Relaxed structures from a DFT study of F on O's site next to Y on Zr's site in ZrO2 (P21/c); on the O site with 3 Zr at a mean 2.09 Å

They can include metastable forms, forms that only their symmetry keeps from distorting, and reference structures, such as a clean host or a free molecule. Many lattices were held, and may come from another functional. Learned potentials proposed many of the starting structures, and made any amorphous part.

A supercell with the defect (1 F, 95 O, 1 Y and 47 Zr atoms, charge -1, net moment 1 μB), relaxed in HSE06:
144
Lattice="-4.2917 -10.4497 -5.2508 4.2917 -10.4497 5.2508 -11.1685 5.2249 5.2802" pbc="T T T"
Zr -3.379 -10.218 -3.722
O -4.957 -9.122 -2.728
O -4.504 -11.812 -2.471
O -4.47 -6.587 -2.516
O -2.576 -4.308 -1.887
O -2.621 -14.782 -1.83
O -7.774 -9.572 -1.83
O -2.617 -9.556 -1.837
Zr -6.059 -10.672 -1.516
Zr -6.022 -5.443 -1.514
Zr -3.807 -13.291 -1.071
Zr -8.953 -8.059 -1.086
Zr -3.82 -8.061 -1.094
O -2.092 -17.399 -0.795
O -7.249 -12.172 -0.793
O -2.114 -12.157 -0.782
O -7.243 -6.965 -0.783
O -12.417 -6.934 -0.765
O -2.106 -6.944 -0.794
O -5.379 -14.408 -0.11
O -0.228 -14.391 -0.129
O -10.533 -9.177 -0.106
O -5.387 -9.196 -0.113
O -0.225 -9.181 -0.127
O -10.531 -3.957 -0.106
O -0.251 -3.949 -0.112
O -0.152 -19.544 -0.047
O -5.565 -3.939 -0.028
O -4.929 -11.725 0.142
O -10.079 -6.494 0.142
O -4.917 -6.528 0.135
O -3.051 -13.96 0.804
O -8.205 -8.733 0.807
O -3.058 -8.737 0.792
O -13.299 -3.529 0.821
O -8.247 -3.462 0.844
O -3.071 -3.512 0.786
Zr -1.324 -18.062 1.105
Zr -6.488 -12.844 1.115
Zr -1.335 -12.833 1.103
Zr -11.646 -7.614 1.118
Zr -6.495 -7.609 1.109
Zr -1.348 -7.614 1.101
Zr -11.619 -2.392 1.129
Zr -6.494 -2.377 1.13
Zr -1.307 -2.445 1.177
Zr 0.93 -15.446 1.516
Zr -9.398 -10.227 1.545
Zr -4.249 -10.229 1.538
Zr 0.894 -10.236 1.524
Zr -9.395 -4.996 1.546
Zr -4.258 -5.011 1.525
Zr 0.922 -5.016 1.523
Zr -4.242 0.219 1.522
Zr -4.237 -15.456 1.555
O -2.536 -16.578 1.843
O -2.555 -11.353 1.842
O -7.686 -11.348 1.844
O -7.684 -6.104 1.839
O -2.538 -6.125 1.846
O -2.516 -0.908 1.793
O -12.847 -6.133 1.866
O -7.696 -0.866 1.863
O -0.701 -14.362 2.483
O -5.814 -14.33 2.519
O -10.964 -9.098 2.523
O -5.816 -9.105 2.514
O -0.727 -9.104 2.488
O -10.959 -3.884 2.534
O -5.81 -3.877 2.548
O -0.657 -3.89 2.52
O -5.806 1.345 2.514
O -0.232 -11.824 2.736
O -5.351 -17.021 2.772
O -10.503 -11.763 2.776
O -5.361 -11.793 2.766
O -10.511 -6.564 2.764
O -5.357 -6.569 2.754
O -0.206 -6.562 2.756
O -10.503 -1.345 2.776
O -5.356 -1.339 2.765
O -8.626 -14.783 3.445
O -3.484 -14.771 3.437
O -8.63 -9.556 3.425
O -3.492 -9.557 3.433
O 1.546 -9.554 3.401
O -3.471 -4.324 3.421
O -8.637 0.91 3.448
O -8.637 -4.335 3.451
Zr -6.917 -15.893 3.748
Zr -6.912 -10.663 3.74
Zr -1.764 -10.673 3.726
Zr -1.78 -5.455 3.745
Zr -12.072 -5.449 3.75
Zr -6.916 -5.44 3.74
Zr -12.089 -0.215 3.738
Zr -6.925 -0.211 3.741
Zr -12.068 -10.668 3.762
Zr 0.322 -13.424 4.178
Zr -9.797 -13.259 4.187
Zr -4.665 -13.283 4.172
Zr -9.823 -8.058 4.166
Zr -4.68 -8.059 4.161
Zr 0.461 -8.055 4.153
Zr -9.828 -2.834 4.182
Zr -4.676 -2.838 4.164
Zr -9.841 2.4 4.17
F 2.149 -12.267 4.443
O -8.103 -6.956 4.448
O -8.1 -12.156 4.483
O -2.967 -12.155 4.478
O -2.966 -6.944 4.471
O -8.115 -1.712 4.478
O -6.236 -9.175 5.139
O -1.095 -9.176 5.14
O -6.24 -3.952 5.15
O -10.929 -11.69 5.393
O -5.783 -11.703 5.394
O -0.633 -11.712 5.378
O -10.949 -6.497 5.382
O -5.783 -6.481 5.367
O -0.644 -6.49 5.395
O -10.938 -1.27 5.408
O -5.782 -1.266 5.39
O -10.98 3.911 5.457
O -9.048 -8.754 6.029
O 1.251 -8.739 6.046
O -3.9 -3.511 6.049
O -3.917 -8.719 6.063
O -9.059 -3.506 6.078
O -9.065 1.708 6.068
Zr -7.351 -7.601 6.365
Zr -2.197 -7.617 6.37
Zr -7.342 -2.382 6.368
Zr -5.111 -10.217 6.8
Zr -5.094 -5.009 6.793
O -8.593 -6.164 7.049
O -8.539 -11.358 7.098
O -3.369 -6.105 7.094
O -8.543 -0.892 7.111
O -6.678 -9.113 7.777
O -6.606 -3.817 7.756
O -6.142 -6.606 7.966
Y -7.742 -5.354 8.984
